Crystal; Symmetry; System; Method; Remark; Result
Si (silicon); -; (C_i–C_Si) defect complex, charge 0, spin 1, about D2d symmetry, nucleus: Si with 4 Si at 2.35 to 2.36 Å, 7.22 Å from the atom with the most spin, mean of 8 alike; r2SCAN on HSE06 geometries; -; net spin on the atom (in its Voronoi cell) 0.008 electrons
monoclinic HfO2; P21/c; interstitial H next to interstitial H, charge -1, spin 1/2, about Ci symmetry, nucleus: Hf with 7 O at 2.05 to 2.25 Å, 4.62 Å from the atom with the most spin, mean of 2 alike; HSE06 hybrid DFT; this charge is never the stable one; "net spin on the atom (in its Voronoi cell) 0.006 electrons; net d spin on the atom (in its PAW sphere) 0.005 electrons"
β-silicon carbide; -; (H_i–V_Si) defect complex, 3C polytype, charge 0, spin 3/2, about C3v symmetry, nucleus: Si with 4 C at 1.85 to 1.89 Å, 1.85 Å from the atom with the most spin, mean of 6 alike; DD-PBE0 on HSE06 geometries; "a state with opposed spins is lower; not HSE06's ground state"; net spin on the atom (in its Voronoi cell) 0.011 electrons